Calculated properties

Calculations on the (001) face of fibrous red P in #2 (outermost layer P, subsurface 3 P) with r2SCAN+rVV10 yield a direction-averaged surface stress (tensile positive) of 0.2 N/m.
Calculations on La11Y5O24 in C2 with r²SCAN yield a mean atomic volume of 17.3 Å³/atom.